DFT results

crystal	space group	system	functional	remark	result
gaseous IrOCl⁺	-	doublet, cation of: chlorooxoiridium	ωB97X-D3(BJ)	-	zero-point energy 0.110 eV
an antiparallel bilayer of SnS2 midway between AbC AcB and AbC BaC stacking	-	under a vertical pressure of 1 GPa, sites lettered from the bottom, anions in capitals	optB86b-vdW	not checked against measurements; sensitive to the choice of valence shells	energy (enthalpy) relative to AbC AcB stacking 28.92 meV per unit cell; interlayer spacing between the facing atomic planes 2.922 Å
amorphous In-Ga mixed oxide with a molar In-to-Ga ratio of 1:1	-	O atom (bonded to 3 In and 1 Ga; 3.70 Å from the defect) at interstitial H (charge +1; as a hydroxyl; nearest metals Ga at 2.4 Å, Ga at 2.5 Å, In at 2.5 Å, In at 2.6 Å and Ga at 3.1 Å)	r²SCAN	not checked against measurements; a learned potential made the glass; without the cell's charged background, about 0.2 eV higher per unit of positive charge; with the core hole its sign may differ	initial-state O 1s binding-energy shift (relative to its element's mean in the defect-free film) -0.19 eV; initial-state O 1s binding-energy shift (relative to the same atom without the defect) 0.00 eV
monoclinic HfO2	P21/c	complex of Si substituting for Hf and a missing O atom, charge +2, on the O site with 3 Hf at 2.04 to 2.14 Å and the O site with 4 Hf at 2.14 to 2.25 Å, atom: O with 1 Si at 1.70 Å and 2 Hf at 2.14 to 2.66 Å, part of the defect	r²SCAN	-	Bader charge of O (ground state) -1.52 e
reduced-density amorphous InGaZnO4 (ρ = 5.24 g cm⁻³)	-	Ga atom (bonded to 4 O; 2.33 Å from the defect) at interstitial H (charge -1; as a hydroxyl; nearest metals Ga at 2.3 Å, Zn at 2.6 Å, Ga at 2.7 Å, Ga at 3.0 Å and In at 3.6 Å)	HSE06 on r2SCAN geometries	such values missed their lab check; a learned potential made the glass; metals trap two of the electrons, and in HSE06 such forms are almost never as stable as charge +1	quadrupole coupling C_Q of ⁷¹Ga 15.8 MHz
*CH3CCHC(CH3)O → *CH3CCHC(CH2)O + *H on the Co/Si-terminated CoSi(100) facet	-	-	harmonic transition-state theory on RPBE//rev-vdW-DF2	-	log10 of the forward rate constant in s⁻¹ (200 °C) 7.7; log10 of the forward rate constant in s⁻¹ (300 °C) 8.7; log10 of the forward rate constant in s⁻¹ (400 °C) 9.3; log10 of the backward rate constant in s⁻¹ (300 °C, per site at unit coverages) 9.1
SiH2Cl* → SiH2* + Cl* on the Si-terminated CoSi2(111) surface	-	-	rev-vdW-DF2	-	Si-Cl distance in the transition state (breaking bond) 2.75 Å; magnitude of the transition state's imaginary frequency (rigid slab) 58 cm-1; net Bader charge on the adsorbate in the transition state -0.35 e; zero-point correction to the forward barrier -0.02 eV
initially bare Si0.5Ge0.5(100), with buckled dimers (p(2×2)), after adsorbing 8.2 F per nm²	-	removal of one surface atom as SiF3(g), 1.23 nm² cell	RPBE//r2SCAN+rVV10	not checked against measurements; a rebuilt layer, which a real surface needn't reach; an upper bound; one random arrangement of the alloy	removal energy (at the easiest site found, with any ligands taken from the surface) 2.39 eV
4H-SiC	-	complex of H in an interstitial position and O in an interstitial position, 4H polytype, charge +1, on the C site with 4 Si at 1.88 to 1.90 Å, atom: O with 1 C at 1.42 Å and 2 Si at 1.75 Å, part of the defect	r2SCAN ΔSCF	such values missed their lab check	core-level O 1s binding-energy shift (relative to O on C's site at charge +2) -0.17 eV; initial-state part of the O 1s shift (relative to O on C's site at charge +2) -1.08 eV; final-state (screening) part of the O 1s shift (relative to O on C's site at charge +2) 0.91 eV
W	Im-3m	freestanding 0.67 nm thick membrane with (110) surface orientation, made, 3 atomic layers, 300 K, current along [1-1-1], by projection on atomic spheres	r²SCAN	-	share of the ballistic conductance (layer 1 from the top) 40.1 %; share of the ballistic conductance (layer 2 from the top) 19.9 %
H3PO4-mediated Si–O bond hydrolysis in Si(OH)3–OSiH3 (SiO2 cluster model) in water	-	3 further explicit waters, etchant at 1 mol/L, associative path	ωB97M-V/C-PCM//B3LYP-D4	this method missed its lab check	Gibbs energy of the product complex relative to the separated reactants (25 °C) 22.7 kJ/mol
gaseous AlCl2(dmae)	-	name: dichloro(2-dimethylaminoethoxo)aluminium	B2GP-PLYP-D3(BJ)//ωB97X-D3(BJ)	not checked against measurements	vertical ionization energy 10.08 eV; adiabatic ionization energy 9.40 eV
S_i within the layer of freestanding monolayer WS2 (2H phase) under a biaxial tensile strain of 4%	-	-	r2SCAN+rVV10	the carrier is lower when delocalised; the same atoms are lower as another defect; one charge is never the lowest in HSE06 (negative U); such values missed their lab check	transition level above valence band (0/-1) 1.53 eV; transition level below conduction band (0/-1) -0.52 eV; transition level relative to the vacuum level (0/-1) -4.16 eV
alpha-Al2O3	R-3c	Ge on Al's site, charge -1, no free-carrier scattering, 1e20 defects/cm³	PBEsol (partly with r2SCAN force constants) + T-matrix and Boltzmann transport	the same calculation in r2SCAN missed its lab check on dopants that give free carriers; the defect's scattering is probably a little low	mean phonon-defect scattering rate from the force-constant change alone (2 THz) 0.65 ns⁻¹; mean phonon-defect scattering rate from the force-constant change alone (3 THz) 3.6 ns⁻¹; mean phonon-defect scattering rate from the force-constant change alone (4 THz) 15 ns⁻¹; mean phonon-defect scattering rate from the force-constant change alone (6 THz) 140 ns⁻¹; mean phonon-defect scattering rate from the force-constant change alone (8 THz) 140 ns⁻¹; mean phonon-defect scattering rate from the force-constant change alone (12 THz) 180 ns⁻¹
Au	Fm-3m	H in an interstitial position, another low site, H next to 3 Au, 1.73 Å from the nearest ideal Au site	r2SCAN+rVV10 on rescaled r2SCAN geometries	not checked against measurements	relative energy (above r2SCAN's most stable site, which has H next to 4 Au; without zero-point energy) 0.12 eV
N-doped (11-23)[1-100] symmetric tilt grain boundary in hcp Ru	-	interstitial, 3.63 solute atoms per nm²	r2SCAN + Landauer transport	this method missed its lab check on pure metals' clean boundaries; may not be converged	specific resistance added to the clean boundary's -0.017 fΩ m²; specific resistance 0.632 fΩ m²; mean electron reflection probability 52.4 %; Landauer conductance per area 0.8291 ×10¹⁵ S/m²
NiSi	Pnma	P bound to the Ni vacancy, P next to 5 Ni and 3 Si, one Si atom moved from its own site to a site of Ni, including the vacancy's formation, P taken from PH3 with release of H2, removed Ni referred to the pure element	RPBE on rescaled r2SCAN geometries	not checked against measurements	solution energy (without zero-point energy) 2.87 eV; solution energy (with zero-point energy from r2SCAN) 2.70 eV
appearance of F⁺ from gaseous SnF3 under electron impact (co-products: SnF2 + 2 e⁻)	-	-	PBE0-D3(BJ)//ωB97X-D3(BJ)	not checked against measurements	thermochemical threshold energy at 0 K 19.99 eV
NaCl-type GaN with 12.5% Ca and 12.5% Hf substitution on the cation sublattice	-	stress-free, one quasi-random Ga36Ca6Hf6N48 cell	r2SCAN+rVV10	-	effective coordination number of Ga 4.3; mean bond length of Ga 2.027 Å; effective coordination number of Hf 5.5; mean bond length of Hf 2.183 Å; effective coordination number of Ca 5.7; mean bond length of Ca 2.413 Å
non-crystalline HfO2 layer over a non-crystalline InGaZn4O7 underlayer	-	Zn atom (bonded to 4 O at 1.90 to 2.04 Å; 2.5 Å from the defect's centre; 2.0 Å into the amorphous InGaZn4O7 from the interface) at an O vacancy with added 2 H (charge +2; 0.1 Å into the amorphous InGaZn4O7 from the interface) in a stack	PBEsol ΔSCF on HSE06 geometries	atoms' shifts narrowly missed their lab check; one small model of the interface; includes a wider rearrangement of the stack	core-level Zn 2p binding-energy shift (relative to the mean line inside the amorphous InGaZn4O7 without the defect) 0.02 eV; initial-state part of the Zn 2p shift (relative to the mean line inside the amorphous InGaZn4O7 without the defect) 0.10 eV; final-state (screening) part of the Zn 2p shift (relative to the mean line inside the amorphous InGaZn4O7 without the defect) -0.08 eV
wurtzite GaN	P63mc	P on N's site next to interstitial Ga, charge +3	r²SCAN	such values missed their lab check, which had only other elements	initial-state Ga 2p binding-energy shift from the perfect crystal (mean over 2 atoms 3.6 Å from the defect's centre) 1.54 eV
LaF3(0001)	-	reaction La* + 3 F* + 3 SiBr4(g) → La vacancy + LaBr3(g) + 3 SiFBr3(g) at a top La atom (originally bonded to 9 F), 1.33 nm² cell	rev-vdW-DF2//r2SCAN+rVV10	r2SCAN+rVV10 missed its lab check on which materials etch	overall reaction energy per atom removed 4.11 eV
gas-phase dissociative electron attachment e⁻ + ZnEt(iPr) → ZnEt⁻ + iPr	-	-	ωB97M-V//ωB97X-D3(BJ)	not checked against measurements	thermochemical threshold energy at 0 K 1.81 eV
amorphous In-Ga mixed oxide with a molar In-to-Ga ratio of 2:1	-	In atom (with a share of the trapped electrons; neighbours O at 2.19, 2.30, 2.31, 2.38 and 2.53 Å; nearest metal In at 3.03 Å; 1.86 Å from the defect) at an O vacancy (charge 0; the missing O was bonded to 4 In; nearest metals In at 1.9 Å, In at 2.1 Å, In at 2.2 Å, In at 2.6 Å and In at 3.6 Å)	HSE06 on r2SCAN geometries	such values missed their lab check, which had only other elements; a learned potential made the glass; it may ionize in a larger cell	quadrupole coupling C_Q of ¹¹⁵In 209 MHz; field-gradient asymmetry η 0.46
O segregant at the Al-terminated Ir(111)/α-Al2O3(0001) coincidence interface	-	most stable site, one solute atom per 0.77 nm², matched at 3:1 surface cells, rotated by 30°, Al2O3 strained by -1.1% and -1.1%	r²SCAN	an idealized interface, with no sites tried inside the Al2O3	shortest O-Al distance from the solute 1.94 Å; shortest O-Ir distance from the solute 1.98 Å; shortest O-O distance from the solute 2.47 Å; Bader charge of the O solute -1.06 e; Voronoi volume of the O solute 10.2 Å³
amorphous Si28B24N54C8H10 cell representing SiBCN with 8 at.% H	-	reaction Si-C + HF → Si-F + H-C of one molecule with one Si-C bond, at one 1.82 Å bond picked for a low transition state, with the attacked Si bonded to 3 N and 1 C, and the leaving C to 1 B and 2 Si at angles of 106° and 133° to the bond	transition-state theory on r2SCAN+rVV10	not checked against measurements; the glass is a bond-switching model; other bonds change too; this glass's gap and easiest reactions may be those of defects; may be several orders of magnitude too high; the attacked bond doesn't fully break; no tunnelling or back reaction	log10 of the rate constant in s⁻¹ (once the molecule is beside the bond, 25 °C) 9.9
hydrogenated amorphous silicon carbonitride (a-SiCN:H, 21 at.% H, Si46N32C26H28 cell)	-	one Ne atom, at one cell's bottleneck, in a ring of 9 Si, 4 C and 5 N atoms, centred 1.45 Å from the nearest atom of the undisturbed glass, closest contact Ne to H 1.82 Å, at the transition state	r2SCAN+rVV10	the glass is a bond-switching model	Bader charge of Ne -0.05 e; largest displacement of an atom of the glass 0.84 Å; strain energy of the glass 0.39 eV
gas-phase reaction AlMe3(NH2Me) → AlMe3 + MeNH2	-	-	a collision-limit estimate on PBE0-D3(BJ)	not checked against measurements	log10 of an upper bound on the high-pressure rate constant in s⁻¹ (200 °C) 6.1; log10 of an upper bound on the high-pressure rate constant in s⁻¹ (300 °C) 8.2; log10 of an upper bound on the high-pressure rate constant in s⁻¹ (400 °C) 9.6
amorphous In-Ga-Zn oxide (In:Ga:Zn = 3:2:1)	-	In atom (neighbours O at 2.08, 2.15, 2.21, 2.21 and 2.26 Å; nearest metal Zn at 3.33 Å; 5.16 Å from the defect) at an O vacancy (charge +1; the missing O was bonded to 2 In, 1 Ga and 1 Zn; nearest metals Ga at 2.0 Å, Zn at 2.5 Å, In at 2.7 Å, In at 3.1 Å and In at 3.6 Å)	LAK on r2SCAN geometries	a learned potential made the glass; it may ionize in a larger cell; this form is never the stable one in HSE06	net s spin on the atom (in its PAW sphere) 0.011 electrons; net p spin on the atom (in its PAW sphere) 0.005 electrons; net d spin on the atom (in its PAW sphere) 0.001 electrons
In-Ga-Zn oxide (amorphous, 2:1:1 metal atomic ratio)	-	O atom (neighbours Ga at 1.83 Å (which has 4 O), Ga at 1.91 Å (5 O), In at 2.07 Å (6 O)), defect-free, quenched sample 6	LAK ΔSCF on r2SCAN geometries	not checked against measurements; a learned potential made the glass	core-level O 1s binding-energy shift (relative to its element's mean in the defect-free film) 0.47 eV
amorphous Si2N2O with 1.7 NH2, 3.4 OH and 3.4 NH per nm²	-	etch step (*NH)2(*O)Si(OH) + HCl(g) → (*NH)(*O)SiCl(OH) + *NH2 (HCl breaking the Si-N back bond), at the Si that starts bonded to O at 1.62, O at 1.66, N at 1.70 and N at 1.73 Å, whose 1.73 Å bond breaks, 1.18 nm² cell	r2SCAN+rVV10	one patch of a glass that a learned potential made; one site of one small amorphous model; the saddle covers only a later part of the step; the surface is metastable, as it has a lower form	change in the cell's outward dipole (at the transition state, from the surface before the step) -0.20 e Å; Hirshfeld charge of the reacting N atom (at the transition state) -0.20 e; Hirshfeld charge of the reacting Si atom (at the transition state) 0.50 e; Hirshfeld charge of the reacting Cl atom (at the transition state) -0.28 e; Hirshfeld charge of the reacting H atom (at the transition state) 0.11 e
aqueous F⁻ association ([TaF5(H2O)2] + F⁻ = [TaF6]⁻ + 2 H2O)	-	-	r2SCAN-D4/SMD//B3LYP-D4 with no outer waters	the same calculation in ωB97M-V/SMD missed its lab check; the method's mean absolute error on like measurements is 8.8 log units	log10 of the binding constant at 25 °C 30.1